Calculated properties

With r2SCAN shifted to the HSE06 gap, we obtain for Ca2BiSbO6 [P21/m] a zero-frequency electronic refractive index of 2.14, a high-frequency dielectric constant of 4.58, an index of refraction n for 589 nm light of 2.24, a long-wavelength Δn of 0.066, a birefringence Δn at 589 nm of 0.092 and a direct absorption edge (α = 1 μm⁻¹) of 3.13 eV.
Calculations on C₆H₂₂N₂O₆P₂ [P2₁/c] with r2SCAN+rVV10 shifted to the HSE06 gap yield a zero-frequency electronic refractive index of 1.57, a high-frequency dielectric constant of 2.45, an index of refraction n for 589 nm light of 1.58, a long-wavelength Δn of 0.023, a birefringence Δn at 589 nm of 0.023 and a ν_d of 75.
Calculations on BaSr(CN2)I2 [Cm] with r2SCAN+rVV10 shifted to the HSE06 gap yield a zero-frequency electronic refractive index of 1.93, a high-frequency dielectric constant of 3.71, an index of refraction n for 589 nm light of 1.98, a long-wavelength Δn of 0.224, a birefringence Δn at 589 nm of 0.248 and a ν_d of 27.
Calculations on C₂₂H₁₄N₄O₄ [P1̄] with r2SCAN+rVV10 shifted to the HSE06 gap yield a zero-frequency electronic refractive index of 2.20, a high-frequency dielectric constant of 4.82, an index of refraction n for 589 nm light of 2.69, a long-wavelength Δn of 1.296, a birefringence Δn at 589 nm of 2.135 and a direct absorption edge (α = 1 μm⁻¹) of 1.99 eV.
Calculations on potassium cyanide [Pmmn] with r2SCAN shifted to the HSE06 gap yield a zero-frequency electronic refractive index of 1.47, a high-frequency dielectric constant of 2.16, an index of refraction n for 589 nm light of 1.48, a long-wavelength Δn of 0.170, a birefringence Δn at 589 nm of 0.178 and a ν_d of 54. Experiment gives KCN (Fm-3m) a refractive index of 1.41 (single crystal, at 589 nm, 298 K).
Calculations on AlLiPo₂ [I4̄2d] with r2SCAN shifted to the HSE06 gap + SOC yield a zero-frequency electronic refractive index of 2.76, a high-frequency dielectric constant of 7.60, an index of refraction n for 589 nm light of 3.25, a long-wavelength Δn of 0.044, a birefringence Δn at 589 nm of 0.090 and a direct absorption edge (α = 1 μm⁻¹) of 1.43 eV.
Calculations on HgCuRb₂Cl₆ [I4/mmm] with r2SCAN+rVV10 shifted to the HSE06 gap yield a zero-frequency electronic refractive index of 1.99, a high-frequency dielectric constant of 3.96, an index of refraction n for 589 nm light of 2.36, a long-wavelength Δn of 0.081, a birefringence Δn at 589 nm of 0.344 and a direct absorption edge (α = 1 μm⁻¹) of 2.19 eV.
Calculations on TlH₃S [Pmc2₁] with r2SCAN+rVV10 shifted to the HSE06 gap yield a zero-frequency electronic refractive index of 2.10, a high-frequency dielectric constant of 4.42, an index of refraction n for 589 nm light of 2.25, a long-wavelength Δn of 0.183, a birefringence Δn at 589 nm of 0.247 and a ν_d of 9.4.
Calculations on CsNaZrS3 [Cmcm] with r2SCAN+rVV10 shifted to the HSE06 gap yield a zero-frequency electronic refractive index of 2.14, a high-frequency dielectric constant of 4.58, an index of refraction n for 589 nm light of 2.27, a long-wavelength Δn of 0.120, a birefringence Δn at 589 nm of 0.177 and a ν_d of 9.9.
Calculations on NbRb₂F₆ [P3̄m1] with r2SCAN shifted to the HSE06 gap yield a zero-frequency electronic refractive index of 1.52, a high-frequency dielectric constant of 2.30, an index of refraction n for 589 nm light of 1.53, a long-wavelength Δn of 0.014, a birefringence Δn at 589 nm of 0.021 and a direct absorption edge (α = 1 μm⁻¹) of 2.44 eV.
Calculations on Ti₂MnNa₃Se₆ [P1̄] with r2SCAN shifted to the HSE06 gap yield a zero-frequency electronic refractive index of 2.99, a high-frequency dielectric constant of 8.93, an index of refraction n for 589 nm light of 2.79, a long-wavelength Δn of 0.703, a birefringence Δn at 589 nm of 1.159 and a direct absorption edge (α = 1 μm⁻¹) of 1.25 eV.
With r2SCAN+rVV10 shifted to the HSE06 gap, we obtain for Zn₂BiRbBr₈ [R3̄] a zero-frequency electronic refractive index of 2.03, a high-frequency dielectric constant of 4.12, an index of refraction n for 589 nm light of 2.12, a long-wavelength Δn of 0.011, a birefringence Δn at 589 nm of 0.015 and a ν_d of 16.
Calculations on AuCa₈Sb₅ [I4̄] with r2SCAN shifted to the HSE06 gap + SOC yield a zero-frequency electronic refractive index of 3.42, a high-frequency dielectric constant of 11.7, an index of refraction n for 589 nm light of 3.79, a long-wavelength Δn of 0.121, a birefringence Δn at 589 nm of 0.238 and a direct absorption edge (α = 1 μm⁻¹) of 1.08 eV.
Calculations on AuCuAg₂F₆ [P1̄] with r2SCAN shifted to the HSE06 gap yield a zero-frequency electronic refractive index of 1.99, a high-frequency dielectric constant of 3.94, an index of refraction n for 589 nm light of 2.16, a long-wavelength Δn of 0.245, a birefringence Δn at 589 nm of 0.382 and a direct absorption edge (α = 1 μm⁻¹) of 2.62 eV.
With r2SCAN shifted to the HSE06 gap + SOC, we obtain for Rb2UO2Cl4·2H2O [P-1] a zero-frequency electronic refractive index of 1.63, a high-frequency dielectric constant of 2.65, an index of refraction n for 589 nm light of 1.65, a long-wavelength Δn of 0.019, a birefringence Δn at 589 nm of 0.030 and a ν_d of 34.
Calculations on Ba₄P₂O [Cmce] with r2SCAN+rVV10 shifted to the HSE06 gap yield a zero-frequency electronic refractive index of 2.64, a high-frequency dielectric constant of 6.97, an index of refraction n for 589 nm light of 3.18, a long-wavelength Δn of 0.172, a birefringence Δn at 589 nm of 0.313 and a direct absorption edge (α = 1 μm⁻¹) of 1.66 eV.
With r2SCAN+rVV10 shifted to the HSE06 gap, we obtain for Bi₄Th₃ [I4̄3d] a zero-frequency electronic refractive index of 5.25, a high-frequency dielectric constant of 27.6, an index of refraction n for 589 nm light of 5.26, a direct absorption edge (α = 1 μm⁻¹) of 0.63 eV, a calculated blueshift of the absorption onset from the bandgap of 0.37 eV and a direct absorption edge (α = 10 μm⁻¹) of 0.85 eV.
With r2SCAN shifted to the HSE06 gap, we obtain for Ga₂MgSiN₄ [I4̄2m] a zero-frequency electronic refractive index of 2.11, a high-frequency dielectric constant of 4.45, an index of refraction n for 589 nm light of 2.16, a long-wavelength Δn of 0.018, a birefringence Δn at 589 nm of 0.021 and a ν_d of 34.
With r2SCAN+U+rVV10 shifted to the HSE06 gap, we obtain for C₂H₇K₂NO₁₃V₂ [P1̄] a zero-frequency electronic refractive index of 1.75, a high-frequency dielectric constant of 3.06, an index of refraction n for 589 nm light of 1.78, a long-wavelength Δn of 0.083, a birefringence Δn at 589 nm of 0.098 and a ν_d of 29.
With r2SCAN+rVV10 shifted to the HSE06 gap, we obtain for C₁₈H₁₂CuN₆S₄ [P1̄] a zero-frequency electronic refractive index of 1.97, a high-frequency dielectric constant of 3.89, an index of refraction n for 589 nm light of 2.00, a long-wavelength Δn of 0.404, a birefringence Δn at 589 nm of 0.690 and a direct absorption edge (α = 1 μm⁻¹) of 2.05 eV.
Calculations on BiFeO₅As [P1̄] with r2SCAN+U shifted to the HSE06 gap yield a zero-frequency electronic refractive index of 2.05, a high-frequency dielectric constant of 4.22, an index of refraction n for 589 nm light of 2.12, a long-wavelength Δn of 0.059, a birefringence Δn at 589 nm of 0.064 and a direct absorption edge (α = 1 μm⁻¹) of 3.38 eV.
With r2SCAN shifted to the HSE06 gap + SOC, we obtain for NaCsPo [P4/nmm] a zero-frequency electronic refractive index of 2.24, a high-frequency dielectric constant of 5.00, an index of refraction n for 589 nm light of 2.51, a long-wavelength Δn of 0.006, a birefringence Δn at 589 nm of 0.032 and a direct absorption edge (α = 1 μm⁻¹) of 1.67 eV.
Calculations on NbLiCs₂Se₄ [Fddd] with r2SCAN+rVV10 shifted to the HSE06 gap yield a zero-frequency electronic refractive index of 2.16, a high-frequency dielectric constant of 4.65, an index of refraction n for 589 nm light of 2.32, a long-wavelength Δn of 0.067, a birefringence Δn at 589 nm of 0.113 and a direct absorption edge (α = 1 μm⁻¹) of 2.94 eV.
Calculations on InBiSeS₂ [P2₁/m] with r2SCAN shifted to the HSE06 gap + SOC yield a zero-frequency electronic refractive index of 3.27, a high-frequency dielectric constant of 10.7, an index of refraction n for 589 nm light of 3.88, a long-wavelength Δn of 0.380, a birefringence Δn at 589 nm of 0.642 and a direct absorption edge (α = 1 μm⁻¹) of 1.50 eV.
Calculations on AmTh₂O₆ [P3̄m1] with r2SCAN shifted to the HSE06 gap yield a zero-frequency electronic refractive index of 2.12, a high-frequency dielectric constant of 4.51, an index of refraction n for 589 nm light of 2.18, a long-wavelength Δn of 0.040, a birefringence Δn at 589 nm of 0.039 and a direct absorption edge (α = 1 μm⁻¹) of 2.65 eV.
Calculations on Tl3Pb2PaS6 [C2/m] with r2SCAN+rVV10 shifted to the HSE06 gap yield a zero-frequency electronic refractive index of 2.82, a high-frequency dielectric constant of 7.96, an index of refraction n for 589 nm light of 3.08, a long-wavelength Δn of 0.044, a birefringence Δn at 589 nm of 0.066 and a direct absorption edge (α = 1 μm⁻¹) of 2.78 eV.
With r2SCAN+rVV10 shifted to the HSE06 gap, we obtain for ordered K₀.₆₂₅Na₀.₃₇₅Cl [R3̄m] a zero-frequency electronic refractive index of 1.56, a high-frequency dielectric constant of 2.44, an index of refraction n for 589 nm light of 1.58, a long-wavelength Δn of 0.001, a birefringence Δn at 589 nm of 0.001 and a ν_d of 50.
With r2SCAN shifted to the HSE06 gap, we obtain for AgLi₂PO₄ [I4̄2m] a zero-frequency electronic refractive index of 1.70, a high-frequency dielectric constant of 2.90, an index of refraction n for 589 nm light of 1.72, a long-wavelength Δn of 0.007, a birefringence Δn at 589 nm of 0.008 and a ν_d of 57.
With r2SCAN shifted to the HSE06 gap, we obtain for Cu₂TbGdO₄ [P3̄m1] a zero-frequency electronic refractive index of 2.08, a high-frequency dielectric constant of 4.32, an index of refraction n for 589 nm light of 2.17, a long-wavelength Δn of 0.139, a birefringence Δn at 589 nm of 0.177 and a ν_d of 16.
With r2SCAN shifted to the HSE06 gap, we obtain for AgYS₂ [Pnma] a zero-frequency electronic refractive index of 2.72, a high-frequency dielectric constant of 7.42, an index of refraction n for 589 nm light of 3.04, a long-wavelength Δn of 0.148, a birefringence Δn at 589 nm of 0.265 and a direct absorption edge (α = 1 μm⁻¹) of 2.21 eV.
With r2SCAN+U shifted to the HSE06 gap, we obtain for WCoSrBaO₆ [R3m] a zero-frequency electronic refractive index of 2.17, a high-frequency dielectric constant of 4.72, an index of refraction n for 589 nm light of 2.25, a ν_d of 20, a direct absorption edge (α = 1 μm⁻¹) of 3.65 eV and a calculated blueshift of the absorption onset from the bandgap of 0.47 eV.
Calculations on CuCaRbF₆ [Imma] with r2SCAN shifted to the HSE06 gap yield a zero-frequency electronic refractive index of 1.58, a high-frequency dielectric constant of 2.49, an index of refraction n for 589 nm light of 1.62, a long-wavelength Δn of 0.024, a birefringence Δn at 589 nm of 0.036 and a ν_d of 16.